{"compound": "As4Ca2Ni3", "space_group": "P4mm", "system": "lead-for-arsenic substitution (Pb_As) (5-fold site), sublattice concentration 1/16", "method": "MACE-MPA-0 (machine-learned potential)", "substitutional energy [eV]": 1.4}
{"compound": "MgPb2SSe2", "space_group": "Imm2", "method": "vdW-DF3-opt2", "computed lowest direct bandgap [eV]": 1.120}
{"compound": "Mg3Pt12Bi", "space_group": "P4/mmm", "system": "neutral Pt vacancy (site 5 of 5), 32-atom cell", "method": "DFT (r2SCAN)", "average outward displacement of the defect's nearest neighbors [angstrom]": -0.034, "maximum change in position of a host atom [angstrom]": 0.244}
{"compound": "AlFe2Mn", "space_group": "Fm-3m", "system": "titanium-for-manganese substitution (Ti_Mn), sublattice concentration 1/8", "method": "DFT-PBEsol", "remark": "not the ground state", "mean density of states in a window of roughly ±0.4 eV centred on EF [states/eV per atom]": 0.993, "degree of spin polarisation around EF [%]": 58.34, "net spin magnetisation per cell [Bohr magnetons]": 13.48, "highest spin magnetic moment among all atomic sites [Bohr magnetons]": 2.174}
{"compound": "Ca5Sr3", "space_group": "R-3m", "system": "(11-20) slab, 10.0 Å thin film", "method": "TM", "remark": "doubtful", "mean density of states in a window of roughly ±0.2 eV centred on EF [states/eV per atom]": 1.567}
{"compound": "InLa2Rh4Sn3", "space_group": "P-4m2", "system": "neutral interstitial rhodium (Rh_i), 30-atom supercell, elemental reference states", "method": "MACE-MPA-0 (machine-learned potential)", "remark": "doubtful", "formation energy [eV]": 0.0}
{"compound": "AlIrRhZn", "space_group": "F-43m", "system": "(110) slab, 4.2 Å thin film", "method": "OFR2", "WF [eV]": 4.8}
{"compound": "Au9LaZn3", "space_group": "P-1", "system": "neutral antisite zinc on the gold sublattice (Zn_Au) (12-fold site), calculated in a cell of 26 atoms", "method": "hybrid DFT (HSE06)", "mean density of states in a window of roughly ±0.4 eV centred on EF [states/eV per atom]": 0.298}